[ωB97X-D3(BJ)] ligand-exchange intermediate for Ir(CH3)F5(g) + Al(CH3)3(g) → Ir(CH3)2F4(g) + Al(CH3)2F(g), multiplicity 4, sole reacting bonds old Ir-F and new Al-F: Al-F distance (bond that the reaction forms) = 1.78 Å, Al-F Mayer bond order (bond that the reaction forms) = 0.70